Simulation summary

According to DFT-PBEsol, MoCrRu4ZnAl (P4/mmm) has a bulk modulus B of 259 GPa.
According to r²SCAN+rVV10, TlAcPo2 (R-3m) has a bulk modulus B of 30 GPa.
According to DFT-r2SCAN, Fe2CoGe (F-43m) has a bulk modulus B of 179 GPa.
At the DFT-r2SCAN level, Mn2MoC (Pnma) shows a bulk modulus B of 178 GPa.